According to RPBE//r²SCAN+rVV10, the etch step *TiF + HF(g) → *TiF-F + H (on 1 O) (HF splitting its H-F bond) on fluorinated rutile TiO2(110) (5.2 terminal F/nm², 5.2 bridging F/nm²) (periodic surface cell, 1.15 nm² in area) (remark: not checked against measurements; an adsorbed atom ends beneath the surface; other bonds change too; sensitive to the slab's thickness; the surface is metastable, as it has a lower form) has a net energy change ΔE from infinitely separated reactants to the lowest-energy product structure found for the same dissociation (whether or not bonded as in the equation) of 0.00 eV.